formula  case  method  remark  result
α-arsenic triselenide  W$_\text{As}$, at the 4e position coordinated by 3 Se atoms, mean bond length 2.43 Å, using elemental reservoirs  rev-vdW-DF2 with HSE06 band edges  a lower state may be missing; not checked against measurements  defect formation enthalpy with the Fermi energy at midgap 1.71 eV; lowest-formation-energy charge state at midgap 0.00 e
Si$_{0.5}$Ge$_{0.5}$(100)-(2×1):H (one H per dimer atom)  etch step (*Ge)SiH3 + *Ge-H → *Ge + *Ge + SiH4(g) (SiH4 leaving, with a neighbour's H; once the site has reacted with 2 H2), at the Si atom initially coordinated to three H at 1.48, 1.48 and 1.49 Å and one Ge at 2.39 Å, breaking the 2.39 Å bond, 1.22 nm² supercell  r²SCAN+rVV10  may include the relief of strain in an etched pit; one random arrangement of the alloy  outward dipole difference per cell, μ$_{final}$ − μ$_{initial}$, between the surfaces after and before the step, with any gaseous product desorbed -0.02 e Å